When O vacancy in the vicinity of the a-In<sub>3</sub>GaZn<sub>2</sub>O<sub>8</sub>/a-Al<sub>2</sub>O<sub>3</sub> interface (2.3 Å into the amorphous In3GaZn2O8 from interface 1, at a site bonded to 2 Ga + 1 Zn) is calculated with DFT-HSE06 (remark: one site in one model; one charge is only metastable; the glass itself may hold the carrier; includes a wider rearrangement of the stack; not converged with the cell's size; a lower structure may be missing; this method missed its lab check), the trap energy E<sub>T</sub> − E<sub>V</sub> for the +2/0 transition, with respect to the a-In<sub>3</sub>GaZn<sub>2</sub>O<sub>8</sub> valence band is 2.82 eV, the trap depth below the conduction band of amorphous In<sub>3</sub>GaZn<sub>2</sub>O<sub>8</sub>, +2/0 transition is -0.56 eV, the trap energy E<sub>T</sub> − E<sub>V</sub> for the +2/0 transition, with respect to the a-Al<sub>2</sub>O<sub>3</sub> valence band is 2.66 eV and the trap depth below the conduction band of amorphous Al<sub>2</sub>O<sub>3</sub>, +2/0 transition is 2.77 eV.
When O vacancy in the vicinity of the a-In<sub>3</sub>GaZn<sub>2</sub>O<sub>8</sub>/a-HfO<sub>2</sub> interface (0.4 Å into the amorphous HfO2 from interface 1, at a site bonded to 2 Hf + 1 In + 1 Zn) is calculated with DFT-r2SCAN (remark: one site in one model; one charge is only metastable; includes a wider rearrangement of the stack; not converged with the cell's size; a lower structure may be missing; the same calculation in HSE06 missed its lab check), the trap energy E<sub>T</sub> − E<sub>V</sub> for the +2/+1 transition, with respect to the a-In<sub>3</sub>GaZn<sub>2</sub>O<sub>8</sub> valence band is 1.55 eV and the trap energy E<sub>T</sub> − E<sub>V</sub> for the +2/0 transition, with respect to the a-In<sub>3</sub>GaZn<sub>2</sub>O<sub>8</sub> valence band is 1.22 eV.